Simulation summary

According to r²SCAN+rVV10//rev-vdW-DF2, the elementary step Ru(PF2)(PF3)2* + * → Ru(PF3)2* + PF2* on Ru(0001) (remark: the same calculation in rev-vdW-DF2 missed its lab check) has an activation energy from the adsorbed reactant of 0.62 eV.
According to optB88-vdW//rev-vdW-DF2, CHC* dissociation into CH* and C* on Rh(111) (remark: the same calculation in rev-vdW-DF2 missed its lab check) has an activation energy from the adsorbed reactant of 0.86 eV.
According to RPBE//rev-vdW-DF2, conversion of the ring species cyclo[CH2CH2CH2CH2CH2CH2]* to cyclo[CH2CH2CH2CH2CH2CH]* with release of H* onto Mo(111) (remark: the reactant is unbound in this method, so this means little) has an activation energy from the adsorbed reactant of 0.78 eV.
According to optB88-vdW//rev-vdW-DF2, CH3C(CH3)NH(ads) → CH3C(CH3)N(ads) + H(ads) on Si-terminated Mo3Si(110) (remark: the same calculation in rev-vdW-DF2 missed its lab check) has an activation energy from the adsorbed reactant of 1.20 eV and an energy of the activated complex relative to the reactant in the gas phase of -0.19 eV.
According to rev-vdW-DF2, Me-amd* + SiH* formation from SiHN(C(CH3)(NCH3))(CH3)* on (111)-oriented, Ni/Si-terminated NiSi (Me-amd: N,N'-dimethylacetamidinate) (remark: this method missed its lab check; the surface itself rearranges; the saddle has no imaginary mode on a rigid slab) has an activation energy from the adsorbed reactant of 0.24 eV.
According to r²SCAN+rVV10//rev-vdW-DF2, the surface reaction SiBr2I(a) → SiBr2(a) + I(a) on the Si termination of hexagonal MoSi2(10-11) (remark: the same calculation in rev-vdW-DF2 missed its lab check; the surface itself rearranges) has an activation energy from the adsorbed reactant of 0.12 eV.
At the RPBE//rev-vdW-DF2 level, AlH(CH3)2I(ads) → AlH(CH3)2(ads) + I(ads) on Al-terminated γ-TiAl(110) (remark: an adsorbate has partly split; only an estimate, as no saddle converged) shows an activation energy from the adsorbed reactant of 0.19 eV.
According to optB88-vdW//rev-vdW-DF2, the reaction Mo(NH3)Cl2* → Mo(NH2)Cl2* + H* on Mo/N-terminated β-Mo2N(001) (remark: the same calculation in rev-vdW-DF2 missed its lab check; a much lower path may exist) has an activation energy from the adsorbed reactant of 1.32 eV.
According to optB88-vdW//rev-vdW-DF2, the reaction cyclo[CH2CH2CH2CH2CH2CH2CH2CH]* → cyclo[CH2CH2CH2CH2CH2CH2CHCH]* + H* on Si-terminated PtSi(011) (axes b < a < c) (remark: the same calculation in rev-vdW-DF2 missed its lab check) has an activation energy from the adsorbed reactant of 1.20 eV.
At the optB88-vdW//rev-vdW-DF2 level, CHCHCHCHCHO* → CHCHCHCCHO* + H* on Ir(111) (remark: the same calculation in rev-vdW-DF2 missed its lab check) shows an activation energy from the adsorbed reactant of 0.63 eV.
According to rev-vdW-DF2, the reaction CH3CH2CH2* → CH3CHCH2* + H* on Al/Ir-terminated IrAl(110) (remark: this method missed its lab check) has an activation energy from the adsorbed reactant of 0.56 eV.
According to RPBE//rev-vdW-DF2, the elementary step SiH3CH3* + * → CH3* + SiH3* on Cu(111) (remark: a lower path, on which other bonds change too, may exist; the reactant is unbound in this method, so this means little) has an activation energy from the adsorbed reactant of 1.81 eV.
According to rev-vdW-DF2, the reaction CH2NCHC* → CHNCHC* + H* on Co/Si-terminated CoSi(100) (remark: this method missed its lab check) has an activation energy from the adsorbed reactant of 0.76 eV.
At the RPBE//rev-vdW-DF2 level, Al(Me-amd)(CH3)* → Al(CH3)* + Me-amd* on Al/Sc-terminated Al3Sc(111) (Me-amd: N,N'-dimethylacetamidinate) (remark: DFT didn't follow the whole path) shows an activation energy from the adsorbed reactant of 0.49 eV.
At the optB88-vdW//rev-vdW-DF2 level, the reaction Al(N(CH3)2)2(EtCp)* → Al(N(CH3)2)(EtCp)* + N(CH3)2* on Al/Ni-terminated NiAl(110) (remark: the same calculation in rev-vdW-DF2 missed its lab check) shows an activation energy from the adsorbed reactant of 0.66 eV and an energy of the activated complex relative to the reactant in the gas phase of -2.06 eV.
At the r²SCAN+rVV10//rev-vdW-DF2 level, the elementary step Pt(CH2CHCH2)(CH2CCH2)* + * → Pt(CH2CHCH2)* + CH2CCH2* on Pt(111) (remark: the same calculation in rev-vdW-DF2 missed its lab check; the saddle has no imaginary mode on a rigid slab) shows an activation energy from the adsorbed reactant of 0.27 eV.